Simulation summary

r2SCAN gives TaIO5 (space group Pma2) an energy of formation of -1.6 eV per atom. PBE gives CrB-type vanadium monoboride an energy of formation of -0.9 eV per atom. When it is measured, the formation enthalpy is -33.1 kcal/mol, or -0.718 eV/atom (298 K). r2SCAN predicts that CaNiAu2 (space group Cmcm) has an energy of formation of -0.4 eV per atom. r2SCAN gives Pd2B (space group P-3m1) an energy of formation of -0.2 eV per atom.